Calculated properties

crystal & symmetry & case & functional & remark & highest Γ-point phonon frequency [1/cm] \\
\hline
InAlP2 & I-42d & -3% biaxial strain in the (001) plane & DFT (PBEsol) & without LO-TO splitting & 459 \\
ordered Cd0.25Zn0.75S0.25Se0.75 & No. 8 & - & PET-OMat-S (machine-learned potential) & without LO-TO splitting & 278 \\
TiYSb & No. 129 & - & DFT (PBEsol) & without LO-TO splitting & 255 \\
SnZnCl6 & No. 148 & - & DFT (PBEsol) & without LO-TO splitting & 302 \\
La3Bi6SbAs2 & C2/m & -1% biaxial strain in the (010) plane & DFT (PBEsol) & without LO-TO splitting & 134 \\
Zr2AlIn & I4/mmm & - & DFT (PBEsol) & without LO-TO splitting & 260 \\
Li2GeS3 (lithium metathiogermanate) & No. 9 & - & DFT (PBEsol) & without LO-TO splitting & 425 \\
VYN2 & No. 194 & on the lattice of YNbN2 & HSE06 hybrid DFT & without LO-TO splitting & 649 \\
ZrOHI & No. 166 & at 2 GPa & rVV10 & without LO-TO splitting & 1225 \\
BaRu2C2 & I4/mmm & - & AM05 & without LO-TO splitting & 547 \\
Co6TiZr2Sc3 & No. 65 & +2.4% biaxial strain in the (001) plane, other dimensions held & DFT (PBEsol) & without LO-TO splitting & 286 \\
Ca2PtP & Amm2 & - & HSE06 hybrid DFT & without LO-TO splitting & 323 \\
Cs2TeO4 (cesium tellurate) & No. 139 & - & PET-OMat-S (machine-learned potential) & without LO-TO splitting & 690 \\
Rh5W3 & No. 38 & at 3 GPa & PET-OMat-S (machine-learned potential) & without LO-TO splitting & 251 \\
LaSe2 (lanthanum diselenide) & No. 12 & - & DFT (PBEsol) & without LO-TO splitting & 215 \\
Sc2Ga3N5 & Imm2 & - & r2SCAN meta-GGA & without LO-TO splitting & 687 \\
Zn4BeSeTe4 & No. 160 & - & DFT (PBEsol) & without LO-TO splitting & 472 \\
In2Al2PBi3 & No. 115 & - & PET-OMAD-S (machine-learned potential) & without LO-TO splitting & 303 \\
ordered Cd0.25Zn0.75Se0.5S0.25Te0.25 & No. 8 & - & DFT-LDA & without LO-TO splitting & 287 \\
Y3RhAl3Sn2 & P-62m & - & HSE06 hybrid DFT & without LO-TO splitting & 335 \\
ordered ZrS0.5Se0.5Te & No. 156 & at 1.5 GPa & r2SCAN+D3(BJ) & without LO-TO splitting & 296 \\
AuNiZn4 & No. 123 & - & HSE06 hybrid DFT & without LO-TO splitting & 208 \\
SrAl4O7 (strontium dialuminate) & No. 15 & +1% uniaxial strain along [010] & DFT (PBEsol) & without LO-TO splitting & 928 \\
ordered Ga1.5Al0.5NAs & No. 35 & - & PET-OMAD-S (machine-learned potential) & without LO-TO splitting & 527 \\
PNO2F6 & C2/m & - & optB88-vdW & without LO-TO splitting & 2268 \\
Al2In5As4P3 & No. 160 & - & PET-MAD-S 1.6 (machine-learned potential) & without LO-TO splitting & 430 \\
SrIrRh & Imma & - & HSE06 hybrid DFT & without LO-TO splitting & 202 \\
GeS2 & P63mc & - & HSE06+D3(BJ) & without LO-TO splitting & 436 \\
InScSb2S6 & No. 160 & - & rVV10 & without LO-TO splitting & 310 \\
Pb3Sn2Se2Te3 & No. 160 & - & MACE-MPA-0 (machine-learned potential) & without LO-TO splitting & 152 \\
CuBC4N4 (copper(I) tetracyanoborate) & No. 215 & -1.2% biaxial strain in the (111) plane & N12 & without LO-TO splitting & 2370 \\
BiAuS2 & No. 166 & -0.75% biaxial strain in the (0001) plane & HSE06 hybrid DFT & without LO-TO splitting & 390 \\